DFT results

rev-vdW-DF2 predicts that the reaction AlCl2* + CuI* → AlCl2I* + Cu* on Al-terminated θ-CuAl2(001) (remark: the saddle is only one stage's, and another may be higher; DFT didn't follow the whole path) has a length of the breaking Cu-I bond in the transition state of 3.60 Å, a dTS(Al-I), forming bond of 2.58 Å, a magnitude of the imaginary frequency at the transition state in the rigid-slab approximation of 28 cm⁻¹ and a zero-point energy correction to the forward activation energy of -0.01 eV.